VNbSc<sub>2</sub>O<sub>8</sub> (Amm2) by r2SCAN (remark: doubtful) => hole mass (harmonic mean over directions) 2.262 m_e
Al8P7As (Amm2) by HSE06 => calculated widest gap near the Fermi level 2.135 eV, calculated gap between filled and empty levels 2.135 eV